Relaxed structures from a DFT study of an adlayer of NO on Al-terminated NiAl(100)

They can include metastable forms and reference structures, such as a clean host or a free molecule. Learned potentials proposed many of the starting structures, and made any amorphous part.

A slab (Al48N11Ni36O11, net moment 1.9 μB), relaxed in rev-vdW-DF2 with the first 48 atoms held:
106
Lattice="10.3862 0 0 -3.9947 9.5872 0 0 0 25" pbc="T T F"
Al 1.997 0.4 6
Al 5.992 1.198 6
Al -0.399 1.997 6
Al 3.595 2.796 6
Al 7.59 3.595 6
Al 1.198 4.394 6
Al 5.193 5.193 6
Al -1.198 5.992 6
Al 2.796 6.791 6
Al 6.791 7.59 6
Al 0.399 8.389 6
Al 4.394 9.188 6
Ni 0 0 7.44
Ni 3.995 0.799 7.44
Ni 7.989 1.598 7.44
Ni 1.598 2.397 7.44
Ni 5.593 3.196 7.44
Ni -0.799 3.995 7.44
Ni 3.196 4.794 7.44
Ni 7.19 5.593 7.44
Ni 0.799 6.392 7.44
Ni 4.794 7.19 7.44
Ni -1.598 7.989 7.44
Ni 2.397 8.788 7.44
Al 1.997 0.4 8.881
Al 5.992 1.198 8.881
Al -0.399 1.997 8.881
Al 3.595 2.796 8.881
Al 7.59 3.595 8.881
Al 1.198 4.394 8.881
Al 5.193 5.193 8.881
Al -1.198 5.992 8.881
Al 2.796 6.791 8.881
Al 6.791 7.59 8.881
Al 0.399 8.389 8.881
Al 4.394 9.188 8.881
Ni 0 0 10.321
Ni 3.995 0.799 10.321
Ni 7.989 1.598 10.321
Ni 1.598 2.397 10.321
Ni 5.593 3.196 10.321
Ni -0.799 3.995 10.321
Ni 3.196 4.794 10.321
Ni 7.19 5.593 10.321
Ni 0.799 6.392 10.321
Ni 4.794 7.19 10.321
Ni -1.598 7.989 10.321
Ni 2.397 8.788 10.321
Al 2.023 0.405 11.723
Al 5.972 1.184 11.75
Al -0.382 1.999 11.715
Al 7.572 3.644 11.737
Al 1.184 4.38 11.733
Al 5.188 5.181 11.741
Al 6.821 7.581 11.727
Al 4.394 9.185 11.73
Al 3.575 2.791 11.759
Al -1.209 5.98 11.756
Al 2.817 6.808 11.751
Al 0.401 8.388 11.752
Ni 0.096 0.025 13.027
Ni 7.983 1.641 12.986
Ni 0.838 6.408 13.049
Ni 4.864 7.216 13.03
Ni 3.937 0.799 13.096
Ni 5.645 3.212 13.095
Ni -0.805 3.964 13.062
Ni 3.132 4.782 13.073
Ni -1.591 7.911 13.125
Ni 2.416 8.775 13.108
Ni 1.553 2.389 13.199
Ni 7.108 5.673 13.227
Al 4.48 9.003 14.683
N 8.406 1.302 14.826
Al 3.393 2.74 14.836
Al 1.159 4.257 14.839
Al 5.183 5.218 14.75
Al -1.236 6.01 14.754
Al 1.978 0.293 14.861
Al -0.225 1.931 14.904
Al 7.379 3.472 14.864
N 0.63 6.031 14.938
N 6.374 9.111 14.906
N 4.12 0.631 14.998
N 5.274 2.891 15.026
N -1.289 4.146 14.986
N 3.29 5.151 14.957
N 2.212 9.044 14.999
Al 6.767 7.301 15.146
N -1.272 8.138 15.151
Al 5.853 1.208 15.682
Al 0.525 8.422 15.696
O 0.51 0.59 15.94
O 3.065 1.315 15.92
O 7.534 1.929 15.88
O -0.196 3.475 15.891
O 2.641 4.042 15.907
O 5.919 3.995 15.898
N 5.24 6.687 15.898
O 3.281 8.456 15.915
O -2.036 7.09 16.035
Al 3.113 6.651 16.096
O 1.259 6.777 16.124
O 4.537 6.541 17.158
N 5.362 0.594 17.471
O 0.719 9.085 17.482

A slab (Al48N12Ni36O12), relaxed in rev-vdW-DF2 with the first 48 atoms held:
108
Lattice="10.3862 0 0 -3.9947 9.5872 0 0 0 25" pbc="T T F"
Al 1.997 0.4 6
Al 5.992 1.198 6
Al -0.399 1.997 6
Al 3.595 2.796 6
Al 7.59 3.595 6
Al 1.198 4.394 6
Al 5.193 5.193 6
Al -1.198 5.992 6
Al 2.796 6.791 6
Al 6.791 7.59 6
Al 0.399 8.389 6
Al 4.394 9.188 6
Ni 0 0 7.44
Ni 3.995 0.799 7.44
Ni 7.989 1.598 7.44
Ni 1.598 2.397 7.44
Ni 5.593 3.196 7.44
Ni -0.799 3.995 7.44
Ni 3.196 4.794 7.44
Ni 7.19 5.593 7.44
Ni 0.799 6.392 7.44
Ni 4.794 7.19 7.44
Ni -1.598 7.989 7.44
Ni 2.397 8.788 7.44
Al 1.997 0.4 8.881
Al 5.992 1.198 8.881
Al -0.399 1.997 8.881
Al 3.595 2.796 8.881
Al 7.59 3.595 8.881
Al 1.198 4.394 8.881
Al 5.193 5.193 8.881
Al -1.198 5.992 8.881
Al 2.796 6.791 8.881
Al 6.791 7.59 8.881
Al 0.399 8.389 8.881
Al 4.394 9.188 8.881
Ni 0 0 10.321
Ni 3.995 0.799 10.321
Ni 7.989 1.598 10.321
Ni 1.598 2.397 10.321
Ni 5.593 3.196 10.321
Ni -0.799 3.995 10.321
Ni 3.196 4.794 10.321
Ni 7.19 5.593 10.321
Ni 0.799 6.392 10.321
Ni 4.794 7.19 10.321
Ni -1.598 7.989 10.321
Ni 2.397 8.788 10.321
Al 2.059 0.431 11.744
Al 5.927 1.208 11.676
Al -0.454 1.989 11.722
Al 2.829 6.793 11.721
Al 6.795 7.572 11.735
Al 0.384 8.426 11.728
Al 4.46 9.11 11.704
Al 3.579 2.825 11.791
Al 7.573 3.606 11.825
Al 1.18 4.465 11.8
Al 5.243 5.165 11.792
Al -1.179 5.963 11.819
Ni 1.539 2.451 13.003
Ni -1.648 7.956 13.031
Ni 2.47 8.783 12.997
Ni 0.158 0.013 13.057
Ni 7.811 1.299 13.085
Ni 5.604 3.144 13.114
Ni 3.23 4.916 13.092
Ni 0.858 6.603 13.102
Ni 4.884 7.097 13.094
Ni 4.054 0.78 13.15
Ni -0.872 3.919 13.233
Ni 7.21 5.744 13.254
N 9.617 1.832 13.616
N 7.094 0.129 14.446
O 1.678 2.922 14.795
N -3.458 9.391 14.892
N 4.333 0.535 14.976
N 5.403 2.944 15.001
Al 3.444 3.115 15.038
N 3.402 4.994 15.033
Al -0.955 6.15 14.953
N 0.713 6.905 14.953
Al 6.983 7.585 15.053
Al 7.735 3.64 15.197
N -0.981 4.33 15.218
Al 5.112 5.573 15.169
Al 9.441 1.014 15.389
O 4.173 9.185 15.359
Al 6.165 1.323 15.606
O 3.367 1.422 15.815
O 6.094 4.16 15.768
O 7.891 2.058 15.939
Al 1.982 5.836 15.933
Al 1.765 0.551 16.042
Al 0.476 3.417 16.047
O -1.849 7.346 16.088
N 5.673 6.947 16.181
Al 0.741 8.455 16.173
O 0.301 1.689 16.605
N -1.185 8.551 16.565
O 2.305 7.314 16.835
O 1.294 4.612 16.95
Al 3.659 8.361 16.918
N 5.776 0.278 17.074
O 5.265 7.743 17.282
O 6.851 0.039 17.98
N 7.499 1.557 18.792
O 8.514 1.358 19.261

A slab (Al48N12Ni36O12), relaxed in rev-vdW-DF2 with the first 48 atoms held:
108
Lattice="10.3862 0 0 -3.9947 9.5872 0 0 0 25" pbc="T T F"
Al 1.997 0.4 6
Al 5.992 1.198 6
Al -0.399 1.997 6
Al 3.595 2.796 6
Al 7.59 3.595 6
Al 1.198 4.394 6
Al 5.193 5.193 6
Al -1.198 5.992 6
Al 2.796 6.791 6
Al 6.791 7.59 6
Al 0.399 8.389 6
Al 4.394 9.188 6
Ni 0 0 7.44
Ni 3.995 0.799 7.44
Ni 7.989 1.598 7.44
Ni 1.598 2.397 7.44
Ni 5.593 3.196 7.44
Ni -0.799 3.995 7.44
Ni 3.196 4.794 7.44
Ni 7.19 5.593 7.44
Ni 0.799 6.392 7.44
Ni 4.794 7.19 7.44
Ni -1.598 7.989 7.44
Ni 2.397 8.788 7.44
Al 1.997 0.4 8.881
Al 5.992 1.198 8.881
Al -0.399 1.997 8.881
Al 3.595 2.796 8.881
Al 7.59 3.595 8.881
Al 1.198 4.394 8.881
Al 5.193 5.193 8.881
Al -1.198 5.992 8.881
Al 2.796 6.791 8.881
Al 6.791 7.59 8.881
Al 0.399 8.389 8.881
Al 4.394 9.188 8.881
Ni 0 0 10.321
Ni 3.995 0.799 10.321
Ni 7.989 1.598 10.321
Ni 1.598 2.397 10.321
Ni 5.593 3.196 10.321
Ni -0.799 3.995 10.321
Ni 3.196 4.794 10.321
Ni 7.19 5.593 10.321
Ni 0.799 6.392 10.321
Ni 4.794 7.19 10.321
Ni -1.598 7.989 10.321
Ni 2.397 8.788 10.321
Al 2.076 0.42 11.7
Al 5.908 1.171 11.689
Al 7.543 3.711 11.746
Al 6.807 7.519 11.682
Al 0.408 8.359 11.702
Al -0.441 1.968 11.847
Al 3.574 2.79 11.762
Al 1.184 4.425 11.789
Al 5.207 5.176 11.772
Al -1.19 5.99 11.758
Al 2.833 6.807 11.777
Al 4.455 9.206 11.899
Ni 7.639 1.81 13.044
Ni 1.597 2.421 13.015
Ni 4.018 0.626 13.103
Ni 5.541 3.168 13.069
Ni -0.885 4.04 13.084
Ni 3.212 4.841 13.108
Ni 0.823 6.48 13.08
Ni 4.902 7.069 13.113
Ni -1.584 7.928 13.058
Ni 2.398 8.792 13.064
Ni -3.644 9.351 13.054
N 9.206 0.855 13.283
Ni 7.191 5.753 13.26
N 4.224 0.238 14.928
N 5.214 2.803 14.929
Al 7.527 3.59 14.866
Al -1.011 6.012 14.905
N 2.64 8.959 14.935
N -3.575 9.226 14.946
O 1.481 2.551 14.962
Al 3.295 2.929 14.973
N 0.695 6.624 14.954
N -1.161 4.188 15.071
N 3.273 4.787 15.082
Al 5.006 5.376 15.146
Al 9.16 0.669 15.209
Al 6.981 7.45 15.167
Al 5.962 1.145 15.328
O 7.673 1.833 15.26
O 3.966 8.789 15.459
O 3.245 1.141 15.596
O 5.941 3.906 15.735
Al 1.417 0.824 15.886
Al 0.143 3.293 16.041
Al 1.874 5.581 16.019
Al 1.012 8.186 15.99
O -1.793 7.194 16.104
N 5.68 6.682 16.2
O -0.211 1.588 16.477
N 5.884 0.127 16.947
O 2.273 7.045 16.949
N -0.935 8.052 16.887
O 1.056 4.39 16.966
Al 3.706 7.983 17.122
N -1.613 9.114 17.291
O 5.285 7.322 17.427
O 2.989 9.58 17.679
O 2.935 0.204 18.184

A slab (Al48N12Ni36O12), relaxed in rev-vdW-DF2 with the first 48 atoms held:
108
Lattice="10.3862 0 0 -3.9947 9.5872 0 0 0 25" pbc="T T F"
Al 1.997 0.4 6
Al 5.992 1.198 6
Al -0.399 1.997 6
Al 3.595 2.796 6
Al 7.59 3.595 6
Al 1.198 4.394 6
Al 5.193 5.193 6
Al -1.198 5.992 6
Al 2.796 6.791 6
Al 6.791 7.59 6
Al 0.399 8.389 6
Al 4.394 9.188 6
Ni 0 0 7.44
Ni 3.995 0.799 7.44
Ni 7.989 1.598 7.44
Ni 1.598 2.397 7.44
Ni 5.593 3.196 7.44
Ni -0.799 3.995 7.44
Ni 3.196 4.794 7.44
Ni 7.19 5.593 7.44
Ni 0.799 6.392 7.44
Ni 4.794 7.19 7.44
Ni -1.598 7.989 7.44
Ni 2.397 8.788 7.44
Al 1.997 0.4 8.881
Al 5.992 1.198 8.881
Al -0.399 1.997 8.881
Al 3.595 2.796 8.881
Al 7.59 3.595 8.881
Al 1.198 4.394 8.881
Al 5.193 5.193 8.881
Al -1.198 5.992 8.881
Al 2.796 6.791 8.881
Al 6.791 7.59 8.881
Al 0.399 8.389 8.881
Al 4.394 9.188 8.881
Ni 0 0 10.321
Ni 3.995 0.799 10.321
Ni 7.989 1.598 10.321
Ni 1.598 2.397 10.321
Ni 5.593 3.196 10.321
Ni -0.799 3.995 10.321
Ni 3.196 4.794 10.321
Ni 7.19 5.593 10.321
Ni 0.799 6.392 10.321
Ni 4.794 7.19 10.321
Ni -1.598 7.989 10.321
Ni 2.397 8.788 10.321
Al -1.218 5.984 11.729
Al 2.794 6.784 11.698
Al 6.775 7.563 11.73
Al 0.387 8.409 11.698
Al 4.324 9.165 11.739
Al 1.957 0.469 11.778
Al 6.019 1.182 11.761
Al -0.392 2.057 11.82
Al 3.59 2.79 11.816
Al 7.629 3.613 11.847
Al 1.217 4.366 11.782
Al 5.282 5.15 11.756
Ni -1.582 8.065 12.923
Ni 3.32 4.832 13.034
Ni 0.779 6.378 12.969
Ni 2.302 8.696 13.03
Ni 6.25 9.539 13.007
Ni 4.003 0.828 13.115
Ni 5.679 3.089 13.134
Ni 8.047 1.594 13.154
Ni 1.54 2.424 13.239
Ni 7.236 5.669 13.169
Ni 4.752 7.078 13.179
Ni -0.791 4.146 13.366
N 5.601 8.437 14.419
N 0.353 5.575 14.527
N 3.946 5.772 14.511
Al 6.145 1.054 14.701
N -1.559 8.644 14.684
N 2.331 8.763 14.941
Al 2.376 0.945 15.033
Al -0.34 1.641 15.047
N 7.302 6.279 15.013
Al 1.163 4.027 15.116
N 4.354 0.917 15.242
N 8.242 1.108 15.158
Al 7.07 3.623 15.226
Al 4.05 3.79 15.279
N -1.488 4.073 15.282
Al -3.228 8.284 15.435
Al 4.102 8.727 15.421
Al -1.25 5.98 15.486
Al 5.522 6.079 15.534
O -0.706 7.827 15.556
O 0.818 0.602 15.932
O 3.635 2.068 15.873
O -0.39 3.262 15.944
O 7.183 1.916 15.981
O 5.611 4.309 16.086
Al 2.828 6.24 16.081
Al 0.929 8.375 16.059
O 2.565 4.408 16.177
O 4.376 7.215 16.508
O 1.455 6.932 16.848
N -2.905 7.626 17.323
N -1.862 6.344 17.394
N 4.92 0.161 17.472
O 4.331 0.85 18.209
O 7.04 7.928 18.403
O -1.747 5.907 18.501

A slab (Al48N12Ni36O12), relaxed in rev-vdW-DF2 with the first 48 atoms held:
108
Lattice="10.3862 0 0 -3.9947 9.5872 0 0 0 25" pbc="T T F"
Al 1.997 0.4 6
Al 5.992 1.198 6
Al -0.399 1.997 6
Al 3.595 2.796 6
Al 7.59 3.595 6
Al 1.198 4.394 6
Al 5.193 5.193 6
Al -1.198 5.992 6
Al 2.796 6.791 6
Al 6.791 7.59 6
Al 0.399 8.389 6
Al 4.394 9.188 6
Ni 0 0 7.44
Ni 3.995 0.799 7.44
Ni 7.989 1.598 7.44
Ni 1.598 2.397 7.44
Ni 5.593 3.196 7.44
Ni -0.799 3.995 7.44
Ni 3.196 4.794 7.44
Ni 7.19 5.593 7.44
Ni 0.799 6.392 7.44
Ni 4.794 7.19 7.44
Ni -1.598 7.989 7.44
Ni 2.397 8.788 7.44
Al 1.997 0.4 8.881
Al 5.992 1.198 8.881
Al -0.399 1.997 8.881
Al 3.595 2.796 8.881
Al 7.59 3.595 8.881
Al 1.198 4.394 8.881
Al 5.193 5.193 8.881
Al -1.198 5.992 8.881
Al 2.796 6.791 8.881
Al 6.791 7.59 8.881
Al 0.399 8.389 8.881
Al 4.394 9.188 8.881
Ni 0 0 10.321
Ni 3.995 0.799 10.321
Ni 7.989 1.598 10.321
Ni 1.598 2.397 10.321
Ni 5.593 3.196 10.321
Ni -0.799 3.995 10.321
Ni 3.196 4.794 10.321
Ni 7.19 5.593 10.321
Ni 0.799 6.392 10.321
Ni 4.794 7.19 10.321
Ni -1.598 7.989 10.321
Ni 2.397 8.788 10.321
Al 2.119 0.427 11.726
Al -0.402 2.099 11.708
Al 7.576 3.62 11.733
Al 5.233 5.142 11.718
Al -1.196 6.035 11.747
Al 2.689 6.754 11.671
Al 6.002 1.172 11.751
Al 3.604 2.783 11.807
Al 1.207 4.376 11.766
Al 0.373 8.347 11.772
Al 4.395 9.184 11.816
Al 6.666 7.615 11.976
Ni 0.244 0.327 13.005
Ni 7.955 1.711 13.028
Ni 2.37 8.707 13.012
Ni 1.604 2.421 13.135
Ni 5.582 3.165 13.123
Ni -0.82 4.029 13.106
Ni 7.297 5.554 13.104
Ni 0.749 6.306 13.112
Ni 4.453 6.88 13.116
Ni -1.662 8.031 13.129
Ni 4.093 0.729 13.161
Ni 3.181 4.794 13.151
N 5.433 8.502 13.338
Al 5.463 5.048 14.538
N 3.866 5.863 14.702
Al -0.427 2.136 14.768
Al 1.935 0.573 14.872
N 2.866 8.639 14.897
N 4.518 0.178 14.965
Al 6.314 0.831 15.036
N 8.155 1.478 15.018
N 7.304 5.963 15.041
N 0.767 6.062 15.012
Al 4.84 9.278 14.989
N -1.209 4.054 15.056
N -2.013 8.312 15.064
Al 1.641 4.413 15.165
Al 7.419 3.195 15.359
O 0.191 0.583 15.455
Al 4.131 2.652 15.518
Al -1.079 5.872 15.533
Al 0.971 7.905 15.514
O 3.478 0.972 15.812
O 0.066 3.499 15.841
O -0.908 7.711 15.839
O 6.648 4.772 15.9
Al 3.51 7.197 15.91
O 5.866 2.334 15.988
Al 6.921 7.516 16.049
O 2.874 3.646 16.141
O 5.183 7.937 16.207
O 2.09 7.435 16.994
N -1.66 5.877 17.472
N -2.707 6.796 17.697
O -1.167 5.306 18.465
N 1.829 6.435 18.539
O 7.268 6.985 18.858
O 0.845 6.697 19.027

A slab (Al48N12Ni36O12), relaxed in rev-vdW-DF2 with the first 48 atoms held:
108
Lattice="10.3862 0 0 -3.9947 9.5872 0 0 0 25" pbc="T T F"
Al 1.997 0.4 6
Al 5.992 1.198 6
Al -0.399 1.997 6
Al 3.595 2.796 6
Al 7.59 3.595 6
Al 1.198 4.394 6
Al 5.193 5.193 6
Al -1.198 5.992 6
Al 2.796 6.791 6
Al 6.791 7.59 6
Al 0.399 8.389 6
Al 4.394 9.188 6
Ni 0 0 7.44
Ni 3.995 0.799 7.44
Ni 7.989 1.598 7.44
Ni 1.598 2.397 7.44
Ni 5.593 3.196 7.44
Ni -0.799 3.995 7.44
Ni 3.196 4.794 7.44
Ni 7.19 5.593 7.44
Ni 0.799 6.392 7.44
Ni 4.794 7.19 7.44
Ni -1.598 7.989 7.44
Ni 2.397 8.788 7.44
Al 1.997 0.4 8.881
Al 5.992 1.198 8.881
Al -0.399 1.997 8.881
Al 3.595 2.796 8.881
Al 7.59 3.595 8.881
Al 1.198 4.394 8.881
Al 5.193 5.193 8.881
Al -1.198 5.992 8.881
Al 2.796 6.791 8.881
Al 6.791 7.59 8.881
Al 0.399 8.389 8.881
Al 4.394 9.188 8.881
Ni 0 0 10.321
Ni 3.995 0.799 10.321
Ni 7.989 1.598 10.321
Ni 1.598 2.397 10.321
Ni 5.593 3.196 10.321
Ni -0.799 3.995 10.321
Ni 3.196 4.794 10.321
Ni 7.19 5.593 10.321
Ni 0.799 6.392 10.321
Ni 4.794 7.19 10.321
Ni -1.598 7.989 10.321
Ni 2.397 8.788 10.321
Al 6.039 1.175 11.74
Al 3.564 2.802 11.69
Al 7.582 3.621 11.733
Al -1.151 5.969 11.74
Al 6.76 7.596 11.691
Al 0.392 8.415 11.733
Al 1.993 0.416 11.77
Al -0.401 1.927 11.782
Al 1.216 4.441 11.801
Al 5.189 5.209 11.77
Al 2.795 6.72 11.782
Al 4.412 9.235 11.8
Ni 4.018 0.908 12.977
Ni 7.215 5.701 12.978
Ni 1.543 2.446 13.126
Ni 5.564 3.15 13.081
Ni -0.773 3.898 13.062
Ni 3.286 4.628 13.131
Ni 4.739 7.24 13.126
Ni -1.626 7.944 13.082
Ni 2.424 8.692 13.062
Ni -3.905 9.422 13.131
Ni 7.937 1.731 13.176
Ni 0.746 6.526 13.176
Al 7.791 3.797 14.682
Al 0.602 8.592 14.682
N 4.569 0.869 14.77
N 7.765 5.662 14.771
Al -0.73 1.969 14.945
N 5.944 3.692 14.912
Al 2.465 6.762 14.946
N -1.245 8.486 14.913
Al 1.944 0.685 14.986
N 1.066 2.366 15.031
N 3.545 4.38 15.05
Al 5.138 5.48 14.986
N 4.26 7.161 15.03
N -3.645 9.174 15.05
Al 6.347 1.397 15.145
Al -0.843 6.189 15.145
O 9.503 0.289 15.557
O 2.311 5.081 15.556
O 3.527 1.275 15.773
O 6.722 6.068 15.773
O 5.649 2.831 16.18
N 8.615 2.923 16.219
O -1.541 7.624 16.18
N 1.427 7.721 16.219
Al 3.839 2.952 16.333
Al 1.301 3.742 16.291
Al 7.035 7.745 16.332
Al 4.497 8.536 16.289
N 6.974 0.13 16.513
N -0.217 4.923 16.514
O 2.523 3.205 17.399
O 8.355 3.156 17.412
O 1.164 7.955 17.412
O 5.718 7.996 17.397
O 6.323 0.228 17.585
O -0.871 5.021 17.585

A slab (Al48N12Ni36O12), relaxed in rev-vdW-DF2 with the first 48 atoms held:
108
Lattice="10.3862 0 0 -3.9947 9.5872 0 0 0 25" pbc="T T F"
Al 1.997 0.4 6
Al 5.992 1.198 6
Al -0.399 1.997 6
Al 3.595 2.796 6
Al 7.59 3.595 6
Al 1.198 4.394 6
Al 5.193 5.193 6
Al -1.198 5.992 6
Al 2.796 6.791 6
Al 6.791 7.59 6
Al 0.399 8.389 6
Al 4.394 9.188 6
Ni 0 0 7.44
Ni 3.995 0.799 7.44
Ni 7.989 1.598 7.44
Ni 1.598 2.397 7.44
Ni 5.593 3.196 7.44
Ni -0.799 3.995 7.44
Ni 3.196 4.794 7.44
Ni 7.19 5.593 7.44
Ni 0.799 6.392 7.44
Ni 4.794 7.19 7.44
Ni -1.598 7.989 7.44
Ni 2.397 8.788 7.44
Al 1.997 0.4 8.881
Al 5.992 1.198 8.881
Al -0.399 1.997 8.881
Al 3.595 2.796 8.881
Al 7.59 3.595 8.881
Al 1.198 4.394 8.881
Al 5.193 5.193 8.881
Al -1.198 5.992 8.881
Al 2.796 6.791 8.881
Al 6.791 7.59 8.881
Al 0.399 8.389 8.881
Al 4.394 9.188 8.881
Ni 0 0 10.321
Ni 3.995 0.799 10.321
Ni 7.989 1.598 10.321
Ni 1.598 2.397 10.321
Ni 5.593 3.196 10.321
Ni -0.799 3.995 10.321
Ni 3.196 4.794 10.321
Ni 7.19 5.593 10.321
Ni 0.799 6.392 10.321
Ni 4.794 7.19 10.321
Ni -1.598 7.989 10.321
Ni 2.397 8.788 10.321
Al 2.043 0.388 11.741
Al 6.03 1.138 11.734
Al 3.57 2.82 11.723
Al 1.223 4.394 11.717
Al -1.199 6.001 11.658
Al 6.746 7.626 11.75
Al -0.483 2.026 11.847
Al 7.632 3.552 11.844
Al 5.207 5.208 11.809
Al 2.783 6.777 11.804
Al 0.362 8.402 11.792
Al 4.38 9.203 11.832
Ni 5.591 3.14 13.017
Ni 7.27 5.621 12.977
Ni -1.676 7.961 13.05
Ni 4.081 0.947 13.055
Ni 1.551 2.407 13.054
Ni -0.696 4.176 13.109
Ni 3.189 4.778 13.052
Ni 0.67 6.329 13.063
Ni 0.101 0.027 13.249
Ni 4.774 7.253 13.165
Ni 2.268 8.661 13.157
Ni 7.839 1.507 13.256
N 0.953 1.261 14.449
Al 2.492 0.204 14.734
N 0.008 5.311 14.665
N 7.454 5.846 14.844
Al 1.645 4.457 14.892
N 4.046 1.28 15.013
Al 6.227 4.434 14.986
Al 6.873 7.549 15.013
N 7.484 1.02 15.122
O 1.516 8.372 15.066
Al 4.811 9.326 15.131
Al 3.835 6.048 15.246
N 4.968 7.487 15.194
Al 5.689 0.511 15.456
O 4.574 4.437 15.732
Al -1.549 4.834 15.718
Al 0.753 6.884 15.771
Al 0.525 2.046 16.039
Al 3.755 2.814 16.012
O 2.245 5.878 15.957
N -2.266 8.65 16.128
O 1.992 3.132 16.177
O 7.273 3.815 16.235
O -0.835 3.116 16.329
Al 7.953 2.232 16.497
N 9.948 0.435 16.642
N -0.899 6.294 16.929
N 5.797 1.424 17.215
O -2.19 8.714 17.379
N 4.864 2.3 17.593
N 0.88 7.766 17.618
O 6.014 9.454 17.759
O 7.008 1.488 17.871
O -1.374 6.635 17.996
O 5.013 3.031 18.578
O 0.208 7.901 18.554

A slab (Al48N13Ni36O13), relaxed in rev-vdW-DF2 with the first 48 atoms held:
110
Lattice="10.3862 0 0 -3.9947 9.5872 0 0 0 25" pbc="T T F"
Al 1.997 0.4 6
Al 5.992 1.198 6
Al -0.399 1.997 6
Al 3.595 2.796 6
Al 7.59 3.595 6
Al 1.198 4.394 6
Al 5.193 5.193 6
Al -1.198 5.992 6
Al 2.796 6.791 6
Al 6.791 7.59 6
Al 0.399 8.389 6
Al 4.394 9.188 6
Ni 0 0 7.44
Ni 3.995 0.799 7.44
Ni 7.989 1.598 7.44
Ni 1.598 2.397 7.44
Ni 5.593 3.196 7.44
Ni -0.799 3.995 7.44
Ni 3.196 4.794 7.44
Ni 7.19 5.593 7.44
Ni 0.799 6.392 7.44
Ni 4.794 7.19 7.44
Ni -1.598 7.989 7.44
Ni 2.397 8.788 7.44
Al 1.997 0.4 8.881
Al 5.992 1.198 8.881
Al -0.399 1.997 8.881
Al 3.595 2.796 8.881
Al 7.59 3.595 8.881
Al 1.198 4.394 8.881
Al 5.193 5.193 8.881
Al -1.198 5.992 8.881
Al 2.796 6.791 8.881
Al 6.791 7.59 8.881
Al 0.399 8.389 8.881
Al 4.394 9.188 8.881
Ni 0 0 10.321
Ni 3.995 0.799 10.321
Ni 7.989 1.598 10.321
Ni 1.598 2.397 10.321
Ni 5.593 3.196 10.321
Ni -0.799 3.995 10.321
Ni 3.196 4.794 10.321
Ni 7.19 5.593 10.321
Ni 0.799 6.392 10.321
Ni 4.794 7.19 10.321
Ni -1.598 7.989 10.321
Ni 2.397 8.788 10.321
Al 2.017 0.36 11.707
Al 5.944 1.226 11.686
Al -0.478 2.037 11.716
Al 1.264 4.383 11.712
Al -1.2 5.98 11.746
Al 4.452 9.152 11.703
Al 3.571 2.804 11.795
Al 7.62 3.613 11.83
Al 5.198 5.236 11.798
Al 2.775 6.815 11.835
Al 6.769 7.605 11.79
Al 0.467 8.315 11.841
Ni 3.973 0.775 13.003
Ni 7.917 1.473 12.984
Ni 1.494 2.317 12.993
Ni 0.071 0.106 13.058
Ni 5.594 3.217 13.104
Ni -0.597 4.059 13.093
Ni 3.222 4.803 13.079
Ni 7.196 5.639 13.106
Ni -1.583 7.936 13.068
Ni 2.539 8.951 13.1
Ni 4.752 7.261 13.185
Ni 0.819 6.194 13.271
N 7.383 0.629 14.65
N 0.159 4.957 14.648
N 0.578 0.956 14.796
Al 5.718 1.507 14.799
Al 2.766 6.569 14.922
N 4.046 0.696 14.956
Al 2.401 1.522 15.036
N 7.249 5.705 15.028
Al 0.242 8.449 14.951
N 4.423 7.388 15.061
O -1.471 8.013 15.111
Al -3.131 8.654 15.141
Al 9.06 1.585 15.19
Al 6.618 3.93 15.213
Al -1.472 5.079 15.519
O 8.35 3.259 15.572
O 1.802 7.927 15.67
Al 1.279 4.311 15.961
Al 5.723 6.395 15.954
Al 3.401 8.949 16.096
O 2.36 2.856 16.191
O 2.792 5.244 16.156
O 5.387 4.674 16.431
Al 3.87 3.809 16.584
N 9.076 0.392 16.785
N 5.84 1.7 16.775
N 6.502 7.943 16.777
O 6.366 0.553 17.253
N 4.801 2.223 17.417
N -0.94 5.27 17.37
N 0.303 4.686 17.569
N 4.296 7.966 17.703
O 9.539 0.632 17.881
O -3.408 8.336 17.855
O -1.613 5.69 18.329
O 4.338 1.73 18.462
O 0.798 4.571 18.711
O 4.749 8.34 18.712
